Calculated properties

With DFT (r2SCAN), we obtain for an In atom (bonded to 6 O; 3.54 Å from the defect) at an O vacancy holding one H (charge +1; as H on metal; the missing O was bonded to 3 In and 1 Ga; nearest metals Ga at 1.9 Å, In at 2.2 Å, In at 2.4 Å, In at 2.6 Å and Zn at 3.3 Å) in a-InGaZnO4 (low density, 5.53 g/cc) (remark: not checked against measurements; a learned potential made the glass; includes a lasting rearrangement of the glass; without the cell's charged background, about 0.2 eV higher per unit of positive charge; with the core hole its sign may differ) an In 1s binding energy shift in the initial-state approximation, relative to the In mean in the pristine film of 0.04 eV and a defect-induced initial-state shift in the In 1s binding energy of the same atom of 0.15 eV.

Calculations on an In atom (with a share of the trapped electrons; neighbours O at 2.13, 2.31, 2.35 and 2.35 Å; nearest metal Zn at 2.99 Å; 1.78 Å from the defect) at an O vacancy (charge 0; the missing O was bonded to 3 In and 1 Zn; nearest metals In at 1.8 Å, Zn at 1.8 Å, In at 2.5 Å, In at 3.1 Å and Zn at 3.6 Å) in amorphous In-Ga-Zn oxide (In:Ga:Zn = 4:2:3) with DFT (r2SCAN) (remark: not checked against measurements; a learned potential made the glass; with the core hole its sign may differ) yield an In 1s binding energy shift in the initial-state approximation, relative to the In mean in the pristine film of 0.54 eV and a defect-induced initial-state shift in the In 1s binding energy of the same atom of 0.20 eV.